Calculations on TiSi5N8 [R-3m] with GFN1-xTB (tight binding) yield a directional harmonic mean hole mass ⟨1/mh*⟩⁻¹ of 0.797 m_e, a Voigt–Reuss–Hill shear modulus of 161.7 GPa, a Hill Young's modulus EH of 395.7 GPa, a single-crystal elastic constant C11 of 462.9 GPa and a single-crystal elastic constant C12 of 106.6 GPa.
Calculations on RbSnF3 [Pm-3m] with PBEsol yield a directional harmonic mean hole mass ⟨1/mh*⟩⁻¹ of 0.209 m_e, a Voigt–Reuss–Hill shear modulus of 15.28 GPa, a Hill Young's modulus EH of 41.20 GPa, a single-crystal elastic constant C11 of 89.52 GPa and a single-crystal elastic constant C12 of 22.92 GPa.
With r2SCAN+rVV10, we obtain for ZrCl4 [P2/c] (uniaxial strain ∥ [100]: -3%) (remark: doubtful) a directional harmonic mean hole mass ⟨1/mh*⟩⁻¹ of 1.913 m_e.
With revPBE, we obtain for K2NaGaP2 [Ibam] (remark: doubtful) a directional harmonic mean hole mass ⟨1/mh*⟩⁻¹ of 0.588 m_e.
With rev-vdW-DF2, we obtain for Hf2ZrSSe5 [P3m1] (remark: doubtful: the gap is so narrow that the bands may be inverted) a directional harmonic mean hole mass ⟨1/mh*⟩⁻¹ of 0.258 m_e.
Calculations on Ge2ZrTiO6 [R3m] with PBEsol yield a directional harmonic mean hole mass ⟨1/mh*⟩⁻¹ of 1.394 m_e.
Calculations on LiNbO2S [Cc] with PBE (remark: doubtful) yield a directional harmonic mean hole mass ⟨1/mh*⟩⁻¹ of 1.067 m_e.
Calculations on AgReO4 [I41/a] (+3.6% equibiaxial strain in (100)) with r2SCAN yield a directional harmonic mean hole mass ⟨1/mh*⟩⁻¹ of 2.427 m_e, an E_strain of 6.259 meV atom⁻¹ and a direction-averaged in-plane stress σip (positive for tension) of 2.039 GPa.
Calculations on CaGaSiH [P3m1] with r2SCAN yield a directional harmonic mean hole mass ⟨1/mh*⟩⁻¹ of 0.392 m_e.
With PBEsol, we obtain for LaBiSc2O6 [P-3m1] a directional harmonic mean hole mass ⟨1/mh*⟩⁻¹ of 1.557 m_e.
Calculations on Al3P2As [P3m1] (with the lattice vectors of Ga3P2As) with PBEsol yield a directional harmonic mean hole mass ⟨1/mh*⟩⁻¹ of 0.311 m_e, a Voigt–Reuss–Hill shear modulus of 43.57 GPa, a Hill Young's modulus EH of 112.1 GPa, a single-crystal elastic constant C11 of 154.7 GPa and a single-crystal elastic constant C12 of 58.72 GPa.
With r2SCAN+rVV10, we obtain for GaSc3O6 [R3] (+2% equibiaxial strain in (0001)) a directional harmonic mean hole mass ⟨1/mh*⟩⁻¹ of 1.188 m_e.
With PBEsol, we obtain for HfTiGe2O8 [Pm] (uniaxial strain ∥ [010]: +0.8%) (remark: doubtful) a directional harmonic mean hole mass ⟨1/mh*⟩⁻¹ of 3.382 m_e.
Calculations on Li2PbGeS4 [I-4] with PBE+D3(BJ) yield a directional harmonic mean hole mass ⟨1/mh*⟩⁻¹ of 0.882 m_e.
With LDA, we obtain for Y2ScInN4 [P2/m] a directional harmonic mean hole mass ⟨1/mh*⟩⁻¹ of 0.387 m_e.
Calculations on Pb3HfZr2O9 [P3m1] (+3% equibiaxial strain in (0001)) with LAK yield a directional harmonic mean hole mass ⟨1/mh*⟩⁻¹ of 1.841 m_e, an E_strain of 22.16 meV atom⁻¹ and a direction-averaged in-plane stress σip (positive for tension) of 8.011 GPa.